Calculated properties

When the (310) surface of AlV2O4 (space group Fd-3m) is calculated with r²SCAN, the surface energy is 2.01 J/m2.
We ran r²SCAN on Sc2AuB3(0001) (space group P-3m1) and found that its surface energy is 0.76 J/m2.
We ran r2SCAN, of the electrons alone, at long wavelengths on m-lanthanum niobate and found that its birefringence is 0.096 and its refractive index is 2.103. As measured, it has a refractive index of 2.187 (fergusonite, single crystal, greatest principal value).
We ran r2SCAN+rVV10 on Sr2Ca2Ge2S3 (space group R-3m) and found that its net moment is 0.00 μB/atom.
When γ-CaP2O6 (space group Cc) is calculated with r²SCAN, the energy of formation is -2.72 eV/atom. In experiments on CaP2O6 (amorphous), the formation enthalpy is -587 kcal/mol (298 K).
We ran r²SCAN on Pd2GeSb (space group P21/m) and found that its net moment is 0.00 μB/atom.
We ran GGA-PBEsol on Lu8O11 (space group Cc) and found that its bulk modulus is 143 GPa.
We ran r²SCAN on NiTi2S4 (space group P2/m) and found that its volume is 16.3 Å³/atom.
We ran r²SCAN on Rb4Co2W2N7 (space group P-1) and found that its density is 5.28 g/cm³, its energy above competing phases is 86 meV/atom and its cohesive energy is 4.51 eV/atom.
We ran r2SCAN+rVV10 on Bi3Se2S2 (space group R-3m) (no spin) and found that its energy of formation is -0.31 eV/atom.
When FeRuP (space group P-62m) is calculated with r²SCAN, the volume is 12.8 Å³/atom.
When NaLi3B4C4 (space group P-3m1) is calculated with HSE06+D3, the net moment is 0.00 μB/atom.
When Ca2SeS (space group P3m1) is calculated with r2SCAN+rVV10, the net moment is 0.00 μB/atom.
We ran r²SCAN on Ag4Au9Ga2 (space group P31m) and found that its density is 15.04 g/cm³, its energy above competing phases is 74 meV/atom, its cohesive energy is 3.23 eV/atom and its states at Fermi level is 0.30 per eV per atom.
When ScNi4Si(101) (space group Cccm) (no spin) is calculated with r²SCAN, the surface energy is 2.03 J/m2.
When LuWC2 (space group Fd-3m) is calculated with r²SCAN, the volume is 11.8 Å³/atom.
When K3IrSn12 (space group Fm-3) is calculated with r2SCAN+rVV10, the bulk modulus is 12 GPa.
We ran r2SCAN, against HSE06's band edges on Au at an interstitial site (Au_i) in SrLaAlTiO6 (space group R3) and found that its defect's donor level, below the conduction-band bottom is 1.10 eV, its defect's acceptor level, above the valence-band top is 3.51 eV and its defect's deepest level, from the nearer band edge is 2.12 eV.
We ran r2SCANh on La2Ir2O7 (space group Fd-3m) and found that its volume is 13.1 Å³/atom.
When Cs2Ba4Ag20Au3 (space group R3m) is calculated with r2SCAN+rVV10, the energy of formation is -0.14 eV/atom.
When Li2Y4W7O22 (space group P3) is calculated with r²SCAN, the density is 7.79 g/cm³ and the cohesive energy is 6.61 eV/atom.
When Ag7CuP8N16(101) (space group P-4) is calculated with r²SCAN, the surface energy is 1.60 J/m2.
When CsPt50 (space group I4/m) is calculated with GGA-PBEsol, the energy of formation is 0.09 eV/atom.
When TiMoAl2Si2 (space group Pmma) is calculated with r²SCAN, the shear modulus is 73 GPa and the Young's modulus is 188 GPa.